DFT results

GGA-PBE run on LiCaGaAs2 (P3m1), -3.6% biaxial strain in the (0001) plane (remark: without LO-TO splitting) finished: highest Γ-point phonon frequency = 406 cm-1
DFT-LDA run on hexagonal ordered AlSe0.5S0.5 (P-6m2) (remark: without LO-TO splitting) finished: highest Γ-point phonon frequency = 487 cm-1
SevenNet-0 (machine-learned potential) run on tetragonal Pb2WTeO8 (I-4) (remark: without LO-TO splitting) finished: highest Γ-point phonon frequency = 848 cm-1
r²SCAN run on trigonal silver thioaluminate (AgAlS2) (P3m1), [1-100] axis strained uniaxially by +1% (remark: without LO-TO splitting) finished: highest Γ-point phonon frequency = 442 cm-1
SevenNet-0 (machine-learned potential) run on monoclinic Mg2CdCaSe4 (Cm) (remark: without LO-TO splitting) finished: highest Γ-point phonon frequency = 258 cm-1
GGA-PBE run on monoclinic Cu2NBr (C2) (remark: without LO-TO splitting) finished: highest Γ-point phonon frequency = 502 cm-1
GGA-PBEsol run on GeSi3O8 (Immm), +1.5% biaxial strain in the (001) plane, other dimensions held (remark: without LO-TO splitting) finished: highest Γ-point phonon frequency = 876 cm-1
PET-OMat-S (machine-learned potential) run on hexagonal ordered Ir2Ge0.5Si0.5 (P-6m2) (remark: without LO-TO splitting) finished: highest Γ-point phonon frequency = 309 cm-1
DFT-LDA run on CdCl2-type nickelous chloride (remark: without LO-TO splitting) finished: highest Γ-point phonon frequency = 277 cm-1
GFN1-xTB (tight binding) run on tetragonal ordered InP0.75As0.25 (P-4m2) (remark: without LO-TO splitting) finished: highest Γ-point phonon frequency = 349 cm-1
r²SCAN run on NaCl-type tin antimonide, +1% uniaxial deformation along [001], cell otherwise fixed (remark: without LO-TO splitting) finished: highest Γ-point phonon frequency = 74 cm-1
PET-OMat-S (machine-learned potential) run on ThRh2 (P63/mmc), at 4.5 GPa (remark: without LO-TO splitting) finished: highest Γ-point phonon frequency = 159 cm-1
SevenNet-0 (machine-learned potential) run on trigonal BaSnCO (P3m1) (remark: without LO-TO splitting) finished: highest Γ-point phonon frequency = 527 cm-1
GGA-PBEsol run on cubic columbium carbide, lattice fixed to that of NbN (remark: without LO-TO splitting) finished: highest Γ-point phonon frequency = 594 cm-1 [measured: unstrained NbC (Fm-3m): zone-centre TO phonon = 17 THz (zone-centre optical mode, TO and LO not distinguished)]
PET-OMAD-S+D3(BJ) (machine-learned potential) run on alpha-beryllium dichloride (Ibam) (remark: without LO-TO splitting) finished: highest Γ-point phonon frequency = 701 cm-1
EAM (force field) run on rhombohedral FeCu (R-3m) (remark: without LO-TO splitting) finished: highest Γ-point phonon frequency = 267 cm-1